[DFT-PBEsol] ordered HgS0.4Se0.4Te0.2 (Imm2): G_H = 13.65 GPa, Hill-averaged Young's modulus = 37.68 GPa, ν_VRH = 0.380, polycrystalline longitudinal elastic wave velocity v_l = 2.988 km/s, polycrystalline transverse sound velocity = 1.315 km/s, Debye temperature from elastic wave velocities = 144.8 K
[DFT-PBEsol] calcite CaCO3, at 5 GPa: G_H = 33.81 GPa, Hill-averaged Young's modulus = 91.49 GPa, elastic constant C11 = 190.1 GPa, elastic constant C12 = 90.39 GPa, elastic constant C13 = 83.83 GPa; vs experiment: CaCO3 (calcite, R-3c): shear modulus = 32.8 GPa (aggregate average from elastic constants); CaCO3 (calcite, R-3c) at ambient pressure: Young's modulus = 84.3 GPa, C11 = 148.06 GPa (single crystal, 300 K), C12 = 54.2 GPa (single crystal), C13 = 53.32 GPa (single crystal, 348 K)
[rVV10] InBr2I (C2/m): G_H = 5.28 GPa, Hill-averaged Young's modulus = 14.12 GPa, ν_VRH = 0.339, polycrystalline longitudinal elastic wave velocity v_l = 2.156 km/s, polycrystalline transverse sound velocity = 1.065 km/s
[DFT-PBEsol] Hf2La2O7 (C2/m): G_H = 24.71 GPa, Hill-averaged Young's modulus = 68.78 GPa, ν_VRH = 0.392, polycrystalline longitudinal elastic wave velocity v_l = 4.676 km/s, polycrystalline transverse sound velocity = 1.973 km/s
[PET-MAD-S 1.6 (machine-learned potential)] BeMgSi2As4 (I-4): G_H = 40.99 GPa, Hill-averaged Young's modulus = 102.3 GPa, elastic constant C11 = 104.1 GPa, elastic constant C12 = 47.95 GPa, elastic constant C13 = 50.01 GPa, elastic constant C33 = 103.6 GPa
[MACE-MPA-0 (machine-learned potential)] ordered Ca4NBiTe0.5Se0.5 (Amm2): G_H = 31.35 GPa, Hill-averaged Young's modulus = 76.59 GPa, ν_VRH = 0.222, polycrystalline longitudinal elastic wave velocity v_l = 4.455 km/s, polycrystalline transverse sound velocity = 2.664 km/s, Debye temperature from elastic wave velocities = 295.8 K
[DFT-PBEsol] Cs4I3F (Pm-3m): G_H = 5.01 GPa, Hill-averaged Young's modulus = 13.01 GPa, highest Γ-point phonon frequency of the simulation cell = 81.38 cm^-1, ν_VRH = 0.300, polycrystalline longitudinal elastic wave velocity v_l = 2.159 km/s, polycrystalline transverse sound velocity = 1.155 km/s
[DFT-PBEsol] HfCd6O8 (Fm-3m): G_H = 43.66 GPa, Hill-averaged Young's modulus = 117.4 GPa, elastic constant C11 = 181.2 GPa, elastic constant C12 = 97.75 GPa, elastic constant C44 = 45.00 GPa, highest Γ-point phonon frequency of the simulation cell = 581.7 cm^-1
[SevenNet-l3i5 (machine-learned potential)] ZnAg2SiO4 (I-4): G_H = 10.56 GPa, Hill-averaged Young's modulus = 30.61 GPa, elastic constant C11 = 119.8 GPa, elastic constant C12 = 104.2 GPa, elastic constant C13 = 88.54 GPa, elastic constant C33 = 109.7 GPa
[MACE-MPA-0 (machine-learned potential)] Au2PtCa (P4/mmm): G_H = 29.23 GPa, Hill-averaged Young's modulus = 80.61 GPa, elastic constant C11 = 143.8 GPa, elastic constant C12 = 93.57 GPa, elastic constant C13 = 96.35 GPa, elastic constant C33 = 140.2 GPa
[PET-OMAD-S (machine-learned potential)] Cd2MgC3N6 (C2/m): G_H = 24.92 GPa, Hill-averaged Young's modulus = 68.76 GPa, highest Γ-point phonon frequency of the simulation cell = 2055 cm^-1, alloy formation enthalpy from the R-3m parent compounds MgCN2 and CdCN2 = 0.305 meV per atom, ν_VRH = 0.380, polycrystalline longitudinal elastic wave velocity v_l = 5.556 km/s
[SevenNet-l3i5 (machine-learned potential)] ZrSnNa2Se2S2 (P2/m): G_H = 18.07 GPa, Hill-averaged Young's modulus = 46.24 GPa, highest Γ-point phonon frequency of the simulation cell = 246.8 cm^-1, alloy formation enthalpy from the P2/m parent compounds Na2SnZrSe4 and Na2SnZrS4 = 5.398 meV per atom, ν_VRH = 0.280, polycrystalline longitudinal elastic wave velocity v_l = 3.824 km/s
[DFT-PBEsol] InAl5As3Bi3 (P3m1): G_H = 25.96 GPa, Hill-averaged Young's modulus = 66.78 GPa, elastic constant C11 = 90.05 GPa, elastic constant C12 = 36.30 GPa, elastic constant C13 = 28.48 GPa, elastic constant C33 = 101.7 GPa
[PET-OMat-S (machine-learned potential)] ZnAu3W2 (P4/mmm): G_H = 43.33 GPa, Hill-averaged Young's modulus = 119.8 GPa, elastic constant C11 = 252.6 GPa, elastic constant C12 = 116.9 GPa, elastic constant C13 = 154.4 GPa, elastic constant C33 = 182.9 GPa
[DFT-PBEsol] ZrSr6O8 (Fm-3m): G_H = 58.39 GPa, Hill-averaged Young's modulus = 144.8 GPa, elastic constant C11 = 175.3 GPa, elastic constant C12 = 51.81 GPa, elastic constant C44 = 56.26 GPa
[r2SCAN+rVV10] Ge2Sb2Se5 (R3m): G_H = 17.54 GPa, Hill-averaged Young's modulus = 45.05 GPa, elastic constant C11 = 78.84 GPa, elastic constant C12 = 31.38 GPa, elastic constant C13 = 19.62 GPa, elastic constant C33 = 38.95 GPa